Simulation summary

Q: What does BEEF-vdW give for Se replacing Sb (Se(Sb)) (site 3 of 5) in In2Ga4AsSb5 (P3m1) (1/15 substitution) (remark: doubtful: it includes the strain energy of another functional's geometry)?
A: The substitution energy is -0.72 eV.

Task: estimate the r2SCAN+D3(BJ) result for a sheet of SnSSe (P63mc) (4 layers) (remark: doubtful).
Answer: electron affinity 6.11 eV

Q: What does r²SCAN give for Sb substituting for Cr in CrMnPd6 (P4/mmm) (1 in 4)?
A: The substitution energy is -1.26 eV.

Q: What does BLYP give for a (0 1 0)-oriented Ag7Zn2Ga2 surface (Imm2) (17.6 Å slab)?
A: The theoretical band gap is 0.00 eV.

Q: What does optB86b-vdW give for a (1 1 0)-oriented Sc2RhZn surface (Fm-3m) (11.5 Å slab) (remark: doubtful: it includes the strain energy of another functional's geometry)?
A: The surface energy is 1.51 J/m².

Q: What does rMS-RPBEl give for a (0 1 0)-oriented Ta5Pt surface (Cmmm) (13.5 Å slab) (remark: doubtful: it includes the strain energy of another functional's geometry)?
A: The surface energy is 2.94 J/m².

Q: What does PET-OMAD-S (machine-learned potential) give for Mo replacing Al (Mo(Al)) in PdAl2 (Fm-3m) (1/32 substitution)?
A: The substitution energy is 2.65 eV.

Q: What does r2SCAN+D3(BJ) give for a neutral O interstitial in WMo2VS8 (P-6m2) (36-atom cell)?
A: The largest shift of a host atom is 0.804 Å.

Task: estimate the TM result for a (1 1 0)-oriented Ba3O2 surface (I41md) (8.2 Å slab).
Answer: work function 2.02 eV

Q: What does DFT-LDA give for the (100) surface of CoAlGe (P4/nmm) (5.8 Å film)?
A: The work function is 4.78 eV.

Task: estimate the r²SCAN result for the (100) surface of Pb2Sn2S3Te (P-1) (20.7 Å film) (remark: doubtful: the cells may differ in a second way, such as a distortion that only some of them made, so their differences needn't come from the stated change).
Answer: electron affinity 4.22 eV

Task: estimate the MACE-MPA-0 (machine-learned potential) result for Sr6Te5Se (C2/m).
Answer: shear modulus (Hill average) 21.85 GPa, Young's modulus (Hill average) 54.20 GPa, highest zone-centre vibration of the computed cell 141.0 cm⁻¹, Poisson's ratio (Hill average) 0.240, longitudinal speed of sound in a polycrystal 3.697 km/s and transverse speed of sound in a polycrystal 2.162 km/s

Q: What does GGA-PBEsol give for a (110) thin film of Ti3RhPt2 (~8 Å thick ({110} of the parent tetragonal lattice), outermost Pt replaced by Pd)?
A: The work function is 4.33 eV.

Task: estimate the HSE result for Cd5Zn3S3Se5 (P3m1).
Answer: theoretical widest gap near the Fermi level 1.565 eV and theoretical gap between filled and empty levels 1.565 eV

Task: estimate the GGA-PBEsol result for Bi replacing Ta (Bi(Ta)) in CuAl2-type Ta2Ni (1/16 substitution).
Answer: density of states within about 0.4 eV of the Fermi level 0.877 states/eV per atom

Q: What does r2SCAN-L give for Rb2Ga2Se3S (P1)?
A: The electron effective mass is 0.30 electron masses.

Task: estimate the rev-vdW-DF2 result for Sn3S5Se (Cm).
Answer: volume 23.6 Å³ per atom

Q: What does r²SCAN give for Ga2BP3 (P3m1)?
A: The volume is 17.4 Å³ per atom.

Q: What does GGA-PBEsol give for a neutral Mo-on-Cu antisite (Mo(Cu)) in MoCuAl2 (P4/mmm) (32-atom simulation cell)?
A: The density of states within about 0.4 eV of the Fermi level is 0.607 states/eV per atom, the spin polarisation near the Fermi level is 1.17 % and the largest spin moment on one atom is 0.272 μB.

Q: What does HISS give for the (10-11) surface of Nb6Ni7 (R-3m) (8.2 Å film)?
A: The work function is 4.16 eV.

Q: What does GGA-PBEsol give for a (1 1 1)-oriented Y2FeGa6 surface (Fm-3m) (14.8 Å slab)?
A: The density of states within about 0.2 eV of the Fermi level is 0.483 states/eV per atom, the spin polarisation near the Fermi level is -22.40 % and the largest spin moment on one atom is 1.909 μB.

Task: estimate the HSE result for ScIn4N5 (I4/m).
Answer: theoretical band gap 1.63 eV

Task: estimate the r²SCAN result for a neutral P vacancy defect (Vac(P)) (site 4 of 5) in In3Ga3P5As (P3m1) (36-atom simulation cell).
Answer: mean outward shift of the defect site's first shell of neighbours -0.239 Å and largest shift of a host atom 0.374 Å

Task: estimate the WC result for the (101) surface of Lu2MoO6 (I-42m) (15.4 Å film).
Answer: electron affinity 3.19 eV

Task: estimate the HSE result for a (1 1 0)-oriented CoCu2Al4 surface (C2/m) (7.9 Å slab) (remark: doubtful: it includes the strain energy of another functional's geometry).
Answer: surface energy 1.14 J/m²

Q: What does GGA-PBEsol give for GeSe2 (P3121)?
A: The volume is 26.1 Å³ per atom.

Q: What does HSE give for Co5Ni2 (C2/m) (remark: doubtful: it includes the strain energy of another functional's geometry)?
A: The formation energy is -0.07 eV per atom.

Q: What does r2SCAN+D3(BJ) give for the (101) surface of Y5Sc4In4 (I4/m) (8.8 Å film)?
A: The surface energy is 1.41 J/m².

Task: estimate the GGA-PBEsol result for the (0 1 0) facet of roterbärite (CuPdBiSe3) (7.9 Å slab).
Answer: electron affinity 5.08 eV

Q: What does r²SCAN give for the (110) surface of BaYPt2 (P4/mmm) (10.1 Å film)?
A: The mean distance to the nearest neighbour is 2.941 Å, the distance between the film's outermost nuclei is 8.419 Å and the shortest distance between two atoms is 2.786 Å.

Task: estimate the HSE06+D3(BJ) result for Pb replacing Sb (Pb(Sb)) in SbAs3Te6 (P21/m) (1/4 substitution).
Answer: theoretical widest gap near the Fermi level 0.690 eV and theoretical gap between filled and empty levels 0.000 eV

Task: estimate the HSE result for a neutral Ga-on-In antisite (Ga(In)) (site 1 of 2) in In2GaAs3 (P21) (24-atom simulation cell).
Answer: theoretical widest gap near the Fermi level 0.520 eV and theoretical gap between filled and empty levels 0.520 eV